Computed values

Within DFT-HSE06, ordered CaSe0.5S0.5 (P4/nmm, No. 129) is found to have a calculated band gap of 3.11 eV.
Within DFT-HSE06, K2AcNpTe4 (P2/m) is found to have a calculated band gap of 1.97 eV.
Within r2SCAN+rVV10, rhombohedral C60 polymer (C) is found to have a calculated band gap of 0.80 eV. In experiments on C (diamond, Fd-3m), the band gap is 5.4 eV (298 K).
Within DFT-HSE06, Ac2TbTl3Te6 (C2/m, No. 12) (remark: 4f levels left out) is found to have a calculated band gap of 1.45 eV.